Computed values

formula, symmetry, case, functional, remark, result
hexagonal GaN, -, "Sc atom occupying a Ga lattice site neighboring a N self-interstitial, net spin 1 μB at charge 0 and 0 μB at charge -1", DD-r2SCAN + one-dimensional multiphonon theory with HSE06 coupling, "other routes probably dominate; depends on where the coupling is taken; such values missed their lab check badly, and real capture can be far faster", "hole capture cross-section σ_p at 300 K via direct multiphonon emission, defect charge q = -1 before capture 1.4e-22 cm²"
monoclinic ZrO₂, P2₁/c, "Sc atom occupying a Zr lattice site, net spin 1 μB at charge 0 and 0 μB at charge -1", HISS + one-dimensional multiphonon theory with HSE06 coupling, "the same atoms are lower as another defect; the host also self-traps holes; from an extrapolated curve; near or past the s-wave limit, so it only shows fast capture; such values missed their lab check badly, and real capture can be far faster", "hole capture cross-section σ_p at 300 K via direct multiphonon emission, defect charge q = -1 before capture 1.3e-12 cm²"
wurtzite ZnO, P6₃mc, "Zn monovacancy neighboring the H interstitial, net spin 1 μB at charge 0 and 0 μB at charge -1", DD-r2SCAN + one-dimensional multiphonon theory with HSE06 coupling, "the carrier changes its orbital on the way; such values missed their lab check badly, and real capture can be far faster", "direct multiphonon-emission cross section for conduction-band electron capture at 300 K, q = 0 4.5e-20 cm²"
bixbyite In2O3, Ia-3, "vacancy of In next to a vacancy of O, on the In site with 6 O neighbours at a mean 2.19 Å, net spin 2 μB at charge +3 and 1 μB at charge +2", HSE06 + one-dimensional multiphonon theory, "the same atoms are lower as another defect; from an extrapolated curve; other routes probably dominate; such values missed their lab check badly, and real capture can be far faster", "direct multiphonon-emission cross section for conduction-band electron capture at 300 K, q = +3 2.4e-18 cm²; direct multiphonon-emission cross section for conduction-band electron capture at 150 K, q = +3 3.2e-19 cm²; direct multiphonon-emission cross section for conduction-band electron capture at 450 K, q = +3 1.2e-17 cm²; C_n (300 K, direct multiphonon capture, defect charge q = +3 before capture) 5.9e-11 cm³/s; E_a of the electron capture cross section around 300 K, defect initially in charge state +3 0.10 eV"
Si-I, -, "substitutional N atom neighboring a substitutional Se atom, net spin 0 μB at charge +1 and 1 μB at charge 0", HISS + one-dimensional multiphonon theory with HSE06 coupling, "depends on the cell's size; other routes probably dominate; such values missed their lab check badly, and real capture can be far faster", "direct multiphonon-emission cross section for conduction-band electron capture at 300 K, q = +1 1.8e-14 cm²"
α-quartz SiO₂, P3₂21, "C atom occupying an O lattice site neighboring the Li interstitial, net spin 2 μB at charge +1 and 1 μB at charge 0, in a metastable form at charge +1", DD-r2SCAN + one-dimensional multiphonon theory with HSE06 coupling, "the pair isn't bound at some charges; depends on where the coupling is taken; such values missed their lab check badly, and real capture can be far faster", "hole capture cross-section σ_p at 300 K via direct multiphonon emission, defect charge q = 0 before capture 1.5e-20 cm²"
alpha-Al₂O₃, R3̄c, "Te atom occupying an O lattice site, net spin 1 μB at charge +3 and 0 μB at charge +2, in a metastable form at charge +3", HISS + one-dimensional multiphonon theory with HSE06 coupling, "one charge is never the lowest (negative U); the repulsion is overstated; depends on where the coupling is taken; such values missed their lab check badly, and real capture can be far faster", "hole capture cross-section σ_p at 300 K via direct multiphonon emission, defect charge q = +2 before capture 2.1e-23 cm²"
InGaZnO₄, P2/m, "Si atom occupying a Ga lattice site neighboring a Ga monovacancy, with its cations ordered, net spin 1 μB at charge -1 and 0 μB at charge -2, in a metastable form at charge -1", DD-r2SCAN + one-dimensional multiphonon theory with HSE06 coupling, "one charge is never the lowest (negative U); such values missed their lab check badly, and real capture can be far faster", "direct multiphonon-emission cross section for conduction-band electron capture at 300 K, q = -1 1.8e-18 cm²"